trigonal TiCo2AsP (space group #156) (1/1 SL) was studied in RPA@r²SCAN, where its heat of formation equals -0.53 eV per atom. Within PBEsol, trigonal Ba2Cu2BiAs (space group #164) (2/2 SL) is found to have a heat of formation of -0.63 eV per atom. WBC (space group P2/m) (1 + 1 superlattice) was studied in r²SCAN+SOC, where its heat of formation equals 0.10 eV per atom. Within PBEsol, CdTi2Si (space group R-3m) is found to have a heat of formation of -0.12 eV per atom. orthorhombic HfZrGe2 (space group #26) (2/2 SL) was studied in HSE06, where its mean atomic volume equals 18.4 Å³ per atom. Within PBEsol, monoclinic Ni4In3Sn3 (space group #10) (1/1 SL) is found to have a mean atomic volume of 17.7 Å³ per atom. Cu3Au-type TiPt3 was studied in PBEsol (remark: doubtful: the average over energy may be far from the value at the Fermi level itself, and can even change the other way), where its electronic DOS in a window of about ±0.4 eV centered on the Fermi energy equals 0.735 states/eV per atom. monoclinic CuHg2BSe2S2 (space group #5) (1/1 SL) was studied in PBEsol, where its mean atomic volume equals 20.4 Å³ per atom. Within HSE06, orthorhombic RbKNb2O6 (space group #38) (2/2 SL) is found to have a heat of formation of -2.61 eV per atom. Within PBEsol, orthorhombic Ag2CuNi (space group #35) (2/2 SL) is found to have an average distance between Ni and its 11 nearest neighbours of 2.599 Å. hexagonal NpAlGa (space group #191) (1/1 SL) was studied in LDA, where its electronic DOS in a window of about ±0.4 eV centered on the Fermi energy equals 1.765 states/eV per atom, its spin polarization P close to the Fermi level equals 28.89 % and its maximum atom-resolved spin moment equals 3.226 μ_B. Within rVV10, an ultrathin sheet of ErHCl (bilayer, 180° twist, Cl on top of Cl) is found to have a net magnetic moment μ of 0.88 μB/atom.